Simulation summary

An In atom (bonded to 5 O and 1 H; to 5 O without the defect; 2.15 Å from the defect) at an O vacancy with one H 2.0 Å away (charge -1; as H on metal; the missing O was bonded to 1 In and 3 Zn; the metals nearest to the vacant site are In at 1.6 Å, Zn at 1.9 Å, Zn at 2.1 Å, Zn at 2.6 Å and Zn at 3.3 Å) in non-crystalline In-Zn oxide of metal composition In:Zn = 1:1 was studied in r²SCAN (remark: not checked against measurements; a learned potential made the glass; it may ionize in a larger cell; metals trap two of the electrons, and in HSE06 such forms are almost never as stable as charge +1; without the cell's charged background, about 0.2 eV higher per unit of positive charge; with the core hole its sign may differ), where its initial-state In 1s binding-energy shift (relative to its element's mean in the defect-free film) equals 0.21 eV and its initial-state In 1s binding-energy shift (relative to the same atom without the defect) equals -0.17 eV.

Within r²SCAN, polar orthorhombic (Pca21) ZrO2 with Tm on 6.25% of the cation sites and compensating vacancies on 1.56% of the O sites (stress-free, one quasi-random Zr30Tm2O63 cell, uniform polarization reversal with oxygen crossing the cation planes, through Pbcm) (remark: the same calculation in r2SCAN+rVV10 missed its lab check; real films switch at far lower fields) is found to have an intrinsic coercive field from the path's steepest slope (forward) of 16.2 MV/cm and an intrinsic coercive field from the path's steepest slope (backward) of 15.1 MV/cm.

Mn substituting for Si at the coincidence NiSi$_{2}$–α-quartz interface (Si-terminated NiSi$_{2}$(111), O-terminated SiO$_{2}$(0001)) (one solute atom per 0.88 nm², with SiO$_{2}$ strained 2.4% and 2.4% to fit a 7:4 surface-cell match at 19.1° rotation) was studied in RPBE (remark: the same calculation in r2SCAN missed its lab check; an idealized interface, with no sites tried inside the SiO2; the partner has distorted; the conductor would break within itself first; the bare oxygen-rich face may have a lower form), where its Rice-Wang change in the work of separation per solute atom (negative if embrittling) (solute on the NiSi2 fracture surface) equals -0.44 eV.

the reactant complex (RC) of the protolysis Ti(CH$_{3}$O)$_{3}$I(g) + CH$_{3}$OH(g) → Ti(CH$_{3}$O)$_{4}$(g) + HI(g) (singlet state) was studied in ωB97X-D3(BJ), where its entropy at 298 K and 1 bar relative to the separated reactants equals -165.8 J/(mol K) and its total Hirshfeld charge on the first reactant's atoms equals -0.20 e.

the decomposition of chemisorbed or physisorbed CH$_{3}$C(CH)C(CH)CH$_{3}$ to surface-bound CH$_{3}$C(C)C(CH)CH$_{3}$ and H on Al/Ru-terminated RuAl(110) was studied in rev-vdW-DF2 (remark: this method missed its lab check), where its activation barrier from the adsorbed reactant equals 0.12 eV.

a 6-layer stack of WS2 in AbA BcB AbA CaC BcB CaC stacking (sites lettered from the bottom, anions in capitals) was studied in LDA (remark: not checked against measurements), where its lattice constant (fixed at the lone layer's) equals 3.131 Å, its electrostatic potential step (vacuum above minus below) equals 76.2 mV and its out-of-plane 2D polarization (positive upward) equals 0.675 pC/m.

Within r²SCAN+rVV10 on rev-vdW-DF2 geometries, an ordered monolayer of the amine C4H11N (R-NH2 → RNH2*, R = butyl) on bare Nb(110) (3.72 molecules per nm², 2 per cell) (remark: not checked against measurements) is found to have a reaction energy per molecule (from the uncoated surface and the gas, negative if favourable) of -1.31 eV and a work function of the uncoated surface of 4.67 eV.

Within r²SCAN+rVV10, the band of the O-H stretch of weakly hydrogen-bonded OH bonded to Si (the higher in wavenumber of 2 such; 2 modes per cell) at the reacting site before the step O-SiMe3* + MoO2Cl2 → O-MoO2Cl* + SiMe3Cl (earlier: SiMe3(NMe2) binds at O-H and loses NMe2 as HNMe2) on (101)-oriented alpha-cristobalite SiO$_{2}$ with 4.9 Q3 Si-OH surface sites per nm² (in-plane cell area of 1.6 nm²) is found to have a mean length of the stretching bonds of 0.965 Å, a Cartesian force constant between the bond's two atoms (along the bond) of 48.6 eV/Å² and a hydrogen-bond length from H to O of 2.42 Å.

Within PBE0-D3(BJ)/SMD//B3LYP-D4 with 12 explicit outer waters, the aqueous [Ce(H$_{3}$SiO$_{4}$)(H$_{2}$O)$_{7}$]³⁺/²⁺ couple (ligand, in any protonation state: silicate) (remark: the method's mean absolute error on like measurements is 0.19 V) is found to have a standard reduction potential vs SHE of 2.01 V.

Within PBEsol on r²SCAN+rVV10 geometries, the short-circuited Rh/o-Hf$_{0.5}$Zr$_{0.5}$O$_{2}$/Rh heterostructure (polar Pca2_1 phase, all layers (111)-oriented) (6 cation planes thick, ordered alloy, fcc Rh strained to fit the film, abrupt single-domain model, polarization counted from cubic fluorite, with 1/2 O removed and 1/2 F added for each outermost cation at its top interface, polarized toward the top interface) (remark: not checked against measurements; includes any change in the interface's reconstruction) is found to have an energy change from the stoichiometric interface (relative to O2 and F2 at 0 K, uncorrected) of -0.26 eV per O replaced.

Within r²SCAN on HSE06 geometries, the complex formed by a substitutional germanium impurity and a substitutional magnesium impurity in carbon (Fd$\bar{3}$m, cubic) (charge +1, spin 1/2, about Cs symmetry, nucleus: C with 3 C at 1.47 to 1.60 Å and 1 Mg at 1.86 Å, with the most spin) (remark: in a test radical the isotropic part was over 25% off the all-electron value) is found to have an isotropic ¹³C hyperfine coupling a of 70.3 MHz and an axial ¹³C hyperfine coupling b (A∥ = a + 2b) of 37.0 MHz.

An added Rh atom in CoSi2 (Fm-3m) (having taken the site of one Co, which it pushed off) was studied in r²SCAN, where its distance from the Rh defect atom to the nearest Co site of the perfect lattice equals 0.08 Å.

Within RPBE on r²SCAN geometries, vacancy-mediated cobalt diffusion in IrAl (Pm$\bar{3}$m, cubic) (Al-site substitutional–vacancy pair, vacancy also on the Al site) (remark: not checked against measurements) is found to have a solute-vacancy binding energy (positive if they attract) of -0.17 eV.

Within r²SCAN, BP (F-43m) with Si on 6.25% of the B sites (2.7×10²¹ cm⁻³) (periodic array of neutral dopants, at the undoped r2SCAN lattice, site symmetry -43m) (remark: not checked against measurements) is found to have a mean nearest-neighbor distance of Si of 2.162 Å, a displacement of Si from the lattice site of 0.00 Å and a mean nearest-neighbor distance of the replaced atom in the undoped host of 1.964 Å.

a shorted capacitor of tetragonal (P4mm) PbZr0.5Ti0.5O3 (001) between TiN(001) electrodes (17 cation planes thick, ending in (Zr,Ti)O2, ordered alloy, rock-salt TiN strained to fit the film, abrupt single-domain model) was studied in r²SCAN+rVV10 (remark: the same calculation in HSE06 missed its lab check; the electrode is strained by up to 5.5%; carriers spilled into the film in r2SCAN+rVV10, so barriers and fields reflect a pinned band edge, not the interface), where its electron barrier (interface that the polarization points away from) equals 0.24 eV, its electron barrier (interface that the polarization points toward) equals -0.33 eV, its hole barrier (interface that the polarization points away from) equals 2.56 eV and its hole barrier (interface that the polarization points toward) equals 3.13 eV.

Bi migration by the vacancy mechanism in NbC (Fm-3m) (on Nb's site, paired with a vacancy of Nb) was studied in optB86b-vdW on r²SCAN geometries (remark: not checked against measurements; the host rearranges differently round the pair and the lone vacancy), where its solute-vacancy binding energy (positive if they attract) equals 0.38 eV.

An O atom (neighbours Zn at 2.05 Å (which has 4 O), In at 2.09 Å (6 O), In at 2.09 Å (6 O), In at 2.19 Å (6 O)) in amorphous In-Zn oxide (In:Zn = 5:1) (defect-free, quenched sample 2, 1 eV broadening, energy scale calibrated to ZnO's measured peak) was studied in r²SCAN with half a core hole (remark: such values missed their lab check; a learned potential made the glass), where its onset of the O K-edge absorption (where the cross-section reaches 0.25 Mb) equals 531.60 eV, its centroid of the O K-edge absorption (over 528 to 548 eV) equals 538.91 eV, its peak energy of the O K-edge absorption (1st of 3 peaks) equals 533.2 eV, its peak energy of the O K-edge absorption (2nd of 3 peaks) equals 536.8 eV and its peak energy of the O K-edge absorption (3rd of 3 peaks) equals 540.7 eV.

Within HSE06+D3(BJ), a dangling bond on twofold Hf-coordinated O with H added near the interface between amorphous HfO$_{2}$ and a MoS$_{2}$ monolayer (within non-crystalline HfO$_{2}$, 1.2 Å from interface no. 1) (remark: one site in one model; a lower structure may be missing; not checked against measurements) is found to have a passivation reaction energy (negative if exothermic) exchanging atoms with H2 molecules (Fermi level at mid-gap of monolayer MoS2) of -2.25 eV.

Within optB88-vdW//rev-vdW-DF2, the conversion of adsorbed 1,3-cyclohexadiene into cyclo[CH$_{2}$CHCHCHCHCH]* and H* on Mo(110) precovered with 8.0 Cl/nm² (1.12 nm² cell, chd: 1,3-cyclohexadiene) (remark: the same calculation in rev-vdW-DF2 missed its lab check on clean surfaces' barriers; the barrier may be too low, as DFT didn't follow the whole path) is found to have an activation barrier from the adsorbed reactant of 1.27 eV and an energy of the transition state relative to the gas-phase reactant of 0.74 eV.

Within r²SCAN+rVV10, a polar Pca2_1 Hf$_{0.5}$Zr$_{0.5}$O$_{2}$(001) slab between two CoSi$_{2}$(110) electrodes held at the same potential (abrupt-interface monodomain model, ordered alloy, film thickness of 8 cation sheets, CoSi$_{2}$ in the fluorite structure epitaxially strained to the film, P vs. cubic fluorite) (remark: not checked against measurements) is found to have an out-of-plane electric field in the film (negative if it opposes the polarization) of 2.4 MV/cm.

gaseous Hf(OMe)4(py) (name: tetramethoxo(pyridine)hafnium) was studied in B2GP-PLYP-D3(BJ)//ωB97X-D3(BJ) (remark: not checked against measurements), where its vertical ionization energy equals 8.93 eV, its adiabatic ionization energy equals 7.94 eV, its adiabatic electron affinity equals 0.37 eV and its anion vertical detachment energy equals 0.88 eV.

The band of the C-C stretch of CH bonded to two C and Ru (the 3rd highest in wavenumber of 3 such; 3 modes per cell) at the reacting site after the step RuCp2 → C10H9Ru* + H* (RuCp2 dissociates at a C-H bond of a ring) on Ru(0001), with a quarter layer of O in hcp hollows (2×2) (1.0 nm² cell) was studied in rev-vdW-DF2 (remark: the product may have lower forms), where its mean length of the stretching bonds equals 1.444 Å.

Within HISS, N on O's site near the interface of amorphous Al2O3 on amorphous InGaZn4O7 (0.0 Å into the amorphous Al2O3 from interface 1, at a site bonded to 2 Al + 2 Zn) (remark: one site in one model; includes a wider rearrangement of the stack; the same calculation in HSE06 missed its lab check) is found to have a transition level above valence band of amorphous InGaZn4O7 (+3/+2) of 1.05 eV.

An O atom (of a hydroxyl; neighbours Ga at 1.88 Å (which has 4 O), Ga at 1.94 Å (5 O); H at 0.976 Å; 0.98 Å from the defect) at interstitial H (charge +1; as a hydroxyl; nearest metals Ga at 2.4 Å, Ga at 2.5 Å, Ga at 3.0 Å, Ga at 3.1 Å and Ga at 3.2 Å) in amorphous Ga2O3 was studied in r²SCAN (remark: such values missed their lab check; a learned potential made the glass), where its quadrupole coupling C_Q of ¹⁷O equals 8.00 MHz and its field-gradient asymmetry η equals 0.79.

an added helium atom in amorphous MoN (in one cell, at the highest saddle of the easiest endless path, with nearby atoms Mo 1.89, N 1.92, N 2.14, N 2.16, Mo 2.19, Mo 2.30, Mo 2.32 Å away) was studied in r²SCAN (remark: a learned potential made the glass; no mode is imaginary here, as the unstable one also moves the host), where its vibrational frequency of He in the fixed host (lowest of three modes) equals 495 cm⁻¹, its vibrational frequency of He in the fixed host (middle of three modes) equals 538 cm⁻¹ and its vibrational frequency of He in the fixed host (highest of three modes) equals 912 cm⁻¹.

Within RPBE on r²SCAN geometries, a molybdenum atom occupying a zirconium lattice site in zirconium disilicide (Cmcm, orthorhombic) (element-rich limits at μ$_{i}$ = μ$_{i}$(pure element) or where a vacancy formation energy reaches zero, other compounds neglected) (remark: not checked against measurements) is found to have a solution energy (Zr-rich, Mo from bulk Mo) of 1.90 eV and a solution energy (Si-rich, Mo from bulk Mo) of 0.24 eV.

Within rev-vdW-DF2, a single Re adatom on bare tetragonal W2N(001), of the β-Mo2N type (remark: the same calculation in r2SCAN+rVV10 missed its lab check on barriers; the adatom is metastable, as it's lower once it enters or rearranges the surface; functionals disagree on its spin; the surface is metastable, as it has a lower form) is found to have a hopping diffusion barrier in the easiest direction of 1.416 eV.

Within r²SCAN, an O atom (bonded to 2 In and 2 Zn; 3.34 Å from the defect) at an O vacancy (charge +2; the missing O was bonded to 1 In, 1 Ga and 2 Zn; nearest metals Zn at 1.9 Å, Zn at 2.2 Å, Ga at 2.4 Å, In at 2.6 Å and Zn at 3.1 Å) in amorphous InGaZnO_x (In/Ga/Zn molar ratio 5/1/6) (remark: not checked against measurements; a learned potential made the glass; without the cell's charged background, about 0.2 eV higher per unit of positive charge; with the core hole its sign may differ) is found to have an initial-state O 1s binding-energy shift (relative to its element's mean in the defect-free film) of 0.02 eV and an initial-state O 1s binding-energy shift (relative to the same atom without the defect) of 0.13 eV.

A Ga atom (with a share of the trapped electrons; neighbours O at 1.84, 1.91 and 1.94 Å; nearest metal Ga at 2.47 Å; 2.56 Å from the defect) at interstitial H (charge -1; as a hydroxyl; nearest metals Zn at 2.4 Å, Zn at 2.5 Å, Ga at 2.6 Å, Zn at 2.7 Å and Ga at 3.2 Å) in non-crystalline Ga-Zn oxide of metal composition Ga:Zn = 1:2 was studied in r²SCAN (remark: such values missed their lab check; a learned potential made the glass; the structure isn't a minimum in HSE06; metals trap two of the electrons, and in HSE06 such forms are almost never as stable as charge +1; includes a lasting rearrangement of the glass), where its quadrupole coupling C_Q of ⁷¹Ga equals -21.7 MHz and its field-gradient asymmetry η equals 0.87.

gaseous Mo(NtBu)(NH2)2 (name: diamido(tert-butylimido)molybdenum) was studied in G0W0@ωB97X-D3(BJ)//ωB97X-D3(BJ) (remark: not checked against measurements; a ground state's spin is unsure), where its binding energy of occupied level 19 (counted from the highest, with levels of like energy grouped) equals 26.6 eV.

A Ga atom (bonded to 4 O; 2.86 Å from the defect) at an O vacancy with one H 3.9 Å away (charge +1; as H on metal; the missing O was bonded to 3 Ga; the metals nearest to the vacant site are Ga at 1.8 Å, Ga at 2.1 Å, Ga at 2.4 Å, Ga at 2.9 Å and Ga at 3.2 Å) in non-crystalline Ga-Zn oxide of metal composition Ga:Zn = 5:1 was studied in r²SCAN (remark: such values missed their lab check; a learned potential made the glass), where its quadrupole coupling C_Q of ⁷¹Ga equals -19.2 MHz and its field-gradient asymmetry η equals 0.24.

Within HISS, interstitial H in the Al$_{2}$O$_{3}$/Ge(001) interface region (0.3 Å into the Ge from interface 2, the lower (001) face of Ge against Al2O3, bonded to 1 O at charge +1, bonded to 1 O at charge -1, Fermi level at the VBM of Ge, against H2 molecules) (remark: one site in one model; its rebonding leaves an atom further out short of a bond; not checked against measurements) is found to have a formation energy (charge 0) of 1.72 eV.